Computed values

Bi3Ni6S5 in Cm, #8 by r2SCAN+rVV10 -> cell volume per atom 17.1 Å³ per atom
BaNi(BO3)2 in R-3, #148 by r2SCAN+U -> ΔEf -2.23 eV/atom
FeO in P2_1/c, #14 by r2SCAN+U -> current spin polarization along the optimal direction 0.0 %, largest altermagnetic band splitting 0.00 eV, average altermagnetic spin splitting 0.000 eV, stabilization energy of the best altermagnetic state over the best non-altermagnetic state -18.7 meV per magnetic atom
Y12Co5Cu2 in Imm2 by r2SCAN meta-GGA -> ΔEf -0.04 eV/atom